DFT results

According to HSE06 hybrid DFT, interstitial O near the interface of SiO2 on 4H-SiC(11-20) (0.4 Å into the amorphous SiO2 from interface 2, bonded to 1 C + 2 Si at charge 0, bonded to 2 Si at charge -2) (remark: one site in one model; its rebonding leaves an atom further out short of a bond; its depth differs with its charge; this method missed its lab check; includes rebonding) has a vertical transition level for charge -1 to 0 above the VBM of 4H-SiC of 0.18 eV, a structural relaxation energy after vertical charging, q = -1 to q = 0 of 1.63 eV and a configuration-coordinate difference ΔQ between the 0 and -1 charge states of 8.9 amu^½ Å.